Computed values

Ti3Ru2Ir3Si2O20 in Cmmm by r2SCAN+U -> G-modulus 130 GPa, Young's modulus 338 GPa
NiSi2O5 in Pbcn, No. 60 by PET-OMat, harmonic, on a structure that the potential relaxed and DFT didn't -> lowest Γ-point optical phonon frequency from a machine-learned potential (negative if imaginary) 85 cm^-1, highest zone-centre mode wavenumber from an ML force field neglecting LO/TO splitting 1108 cm^-1, MLIP-predicted frequency of the softest cell-doubling mode (negative for an unstable mode) 44 cm^-1, largest imaginary phonon frequency from a machine-learning potential (given as negative, 0 if none) 0 cm^-1, highest phonon frequency from a machine-learned interatomic potential 1179 cm^-1, first moment of the normalised phonon DOS from a machine-learned potential 487 cm^-1
BiMnO2F in Cm by r2SCAN+rVV10 -> incompressibility 58 GPa
VScO4 in P21, No. 4 by r²SCAN -> ΔHf -2.97 eV per atom
ZnFe in P4/mmm, No. 123 by r²SCAN -> G-modulus 56 GPa, Young's modulus 147 GPa
Ir7Fe5 in Cmmm, No. 65 by r²SCAN -> ΔHf -0.06 eV per atom
VCr2Ga2O8 in C2/m, No. 12 by r2SCAN+U -> V/N 11.0 Å³ per atom
Be5BaP4 in I-4, No. 82 by HSE -> calculated band gap 0.73 eV
TiNi3O5 in P-1, No. 2 by r2SCAN+U -> density ρ 5.59 g/cc
ScFeSb2O6 in Immm, No. 71 by r2SCAN+U+rVV10 -> density ρ 5.07 g/cc, formation energy ΔEcp relative to the most competing phases 209 meV/atom
Li3Be2(PO4)F4 in R3 by an optimally tuned hybrid (PBE-based) -> calculated difference between the minimum direct gap and the fundamental gap with the optimally tuned hybrid functional 0.00 eV, tuned short-range Fock exchange fraction α 37.5 %, mean-square spread of the Wannier orbital chosen for optimal tuning 1.28 Å²
Ir3Mn5 in Cmmm, No. 65 by r²SCAN (remark: the magnetic order is undecided) -> maximum magnetic moment on an individual atom 3.70 μB, magnetic polarization J 0.37 T, Fermi-level spin polarization magnitude 24 %, energy advantage of parallel spin alignment over the best alternative arrangement -216 meV per magnetic atom
ordered HfNbMn3Ga0.5Al0.5(10-11) surface in R3m, No. 160 by r²SCAN -> E_surf 2.12 J/m²
Bi2LaCs3Se6 in C2/m, No. 12, light: 520, lifetime: 1, gap: HSE06, bands: semilocal by HSE06, with r2SCAN's spin-orbit correction -> calculated bandgap of the PV cell absorber 2.02 eV
CaSiO3(10-10) surface in R-3, No. 148 by r²SCAN -> E_surf 0.36 J/m²
AlSc2LaSrBaO8 in Pc, No. 7, temperature: 300 by Boltzmann equation in PET-MAD, on a structure that the potential relaxed and DFT didn't -> average lattice thermal conductivity at 300 K from the Boltzmann transport equation with a machine-learned potential 2.14 W m-1 K-1, largest principal value of the lattice thermal conductivity tensor at 300 K (machine learning interatomic potential, phonon BTE) 2.66 W m-1 K-1, Boltzmann-transport lattice thermal conductivity κl along the poorest-conducting direction at 300 K from a machine-learned force field 1.81 W m-1 K-1, ratio of κL along the most conductive direction to that along the least conductive at 300 K (Boltzmann transport, ML interatomic potential) 1.47, average lattice thermal conductivity without isotope scattering at 300 K from the Boltzmann transport equation with a machine-learned interatomic potential 2.14 W m-1 K-1, phonon ⟨Γ/ω⟩ at 300 K (MLIP, BTE) 3.10 %
Ta2CrS2 in I4/mmm, No. 139 by r²SCAN -> G-modulus 41 GPa, Young's modulus 103 GPa
GaZnMn2(111) surface in I4/mmm, No. 139 by r²SCAN -> E_surf 1.47 J/m²
NiAs-type SnIr(11-20) surface in P63/mmc, No. 194 by r²SCAN -> E_surf 1.59 J/m²
Pd3Mn5 in Cmmm, No. 65 by r²SCAN -> maximum magnetic moment on an individual atom 4.14 μB, magnetic polarization J 0.30 T, Fermi-level spin polarization magnitude 47 %, energy advantage of parallel spin alignment over the best alternative arrangement -118 meV per magnetic atom
SrZn2AsP in Pnma by r²SCAN -> ΔHf -0.79 eV per atom
Al2GaFe3 in Pmmm, No. 47 by r²SCAN -> G-modulus 83 GPa, Young's modulus 208 GPa
AlIrMn in P4/mmm, No. 123 by r²SCAN -> V/N 13.9 Å³ per atom
SrLa2CuO5 in C2/m by r²SCAN -> density ρ 6.26 g/cc, formation energy ΔEcp relative to the most competing phases 11 meV/atom, atomisation energy per atom 5.99 eV per atom